Simulation summary

Sc2CuSi2 in P4/mbm, No. 127 by DFT (r2SCAN) → elastic shear modulus 75 GPa, Young's modulus (Y) 184 GPa
Dy2Ir2Be in C2/c, No. 15 by DFT (r2SCAN) → elastic shear modulus 39 GPa, Young's modulus (Y) 107 GPa
AuGa24B7N32 in P1, No. 1 by DFT (r2SCAN) → elastic shear modulus 111 GPa, Young's modulus (Y) 281 GPa
Fe6CoAl in R3m, No. 160 by DFT (r2SCAN) → elastic shear modulus 84 GPa, Young's modulus (Y) 216 GPa
Sr16AgNi15O48 in P1, No. 1 by r2SCAN+U → elastic shear modulus 48 GPa, Young's modulus (Y) 124 GPa
Tl8PbSnTe6 in I4/m, No. 87 by r2SCAN+rVV10 → elastic shear modulus 18 GPa, Young's modulus (Y) 46 GPa
ZrCu2Zn in Fm-3m, No. 225 by DFT (r2SCAN) → elastic shear modulus 50 GPa, Young's modulus (Y) 134 GPa
Na2PdSe2 in Cmc21, No. 36 by DFT (r2SCAN) → elastic shear modulus 15 GPa, Young's modulus (Y) 39 GPa
Sc3SbSe2 in P-3m1, No. 164 by r2SCAN+rVV10 → elastic shear modulus 47 GPa, Young's modulus (Y) 118 GPa
NaPrTe2 in Fd-3m, No. 227 by r2SCAN+rVV10 → elastic shear modulus 20 GPa, Young's modulus (Y) 50 GPa
Zn15Hf16WO48 in P1, No. 1 by DFT (r2SCAN) → elastic shear modulus 73 GPa, Young's modulus (Y) 195 GPa
Li2Pt3Si in R-3m by DFT (r2SCAN) → elastic shear modulus 66 GPa, Young's modulus (Y) 172 GPa